Computed values

YAu3Zn3 [#148] was studied in r²SCAN, where its absorption cross section per particle volume (C_abs/V) for a small sphere immersed in water, 400 to 700 nm equals 14 μm²/μm³ and its absorption cross section per particle volume (C_abs/V) for a small sphere immersed in water, 700 to 1350 nm equals 4.1 μm²/μm³.